{"compound": "HfZr3O8", "space_group": "P1", "system": "-3% biaxial strain in the (001) plane", "method": "MACE-MPA-0+D3(BJ) (machine-learned potential)", "cell volume per atom [Å^3/atom]": 11.6}
{"compound": "Li2PBiO6", "space_group": "R3, rhombohedral", "method": "AM05", "remark": "doubtful", "hole conductivity effective mass (directional harmonic mean) [m_0]": 3.237}
{"compound": "lanthanum silver oxide LaAgO2", "space_group": "P63/mmc, hexagonal", "system": "at 5 GPa", "method": "PBE", "relative change in volume ΔV/V_0 [%]": -4.825}
{"compound": "CdPb2SeTe2", "space_group": "I4mm, tetragonal", "system": "+1% biaxial strain in the (001) plane", "method": "r²SCAN", "unit-cell parameter a [Å]": 4.500, "c [Å]": 18.62, "density [g/cm3]": 7.584, "mean nearest-neighbour (NN) spacing [Å]": 2.997, "d_min(Cd–first shell) [Å]": 2.802, "distance from Cd to its farthest first-shell neighbor [Å]": 3.185}